First-principles data

SevenNet-0+D3(BJ) (machine-learned potential) predicts that ZnHfSiO5 (C2/c) has a V/N of 13.0 Å³ per atom.